First-principles data

Q: What does r²SCAN+rVV10 with HSE06 band edges give for Fm-3m Cu(111) on Pnma TlAgTe(001) (remark: this method failed a lab check: a barrier's change between two metals on one substrate)?
A: The barrier height Φ$_{Bn}$ is 0.715 eV and the barrier height Φ$_{Bp}$ is 0.164 eV.

Task: estimate the r²SCAN+rVV10 with HSE06 band edges result for ZrTe(10$\bar{1}$0)/Mg$_2$Sn(110) (remark: this method failed a lab check: a barrier's change between two metals on one substrate).
Answer: barrier height Φ$_{Bn}$ 0.164 eV and barrier height Φ$_{Bp}$ -0.123 eV

Q: What does r²SCAN+rVV10 give for NiAl(110)/rhombohedral trifluoride-type AlF$_3$(11$\bar{2}$0)?
A: The interfacial separation is 2.02 angstrom.

Task: estimate the r²SCAN+rVV10 result for Al(001)/rhombohedral trifluoride-type AlF$_3$(11$\bar{2}$0).
Answer: interfacial separation 3.00 angstrom